formula	space group	method	remark	heat of formation [eV atom⁻¹]
BaSr2Hf3O9	P4/mmm	r2SCAN+rVV10	doubtful: it includes the strain energy of another functional's geometry	-3.8
monoclinic Fe1 Hg13	C2/m	DFT-PBE	doubtful: it includes the strain energy of another functional's geometry	0.2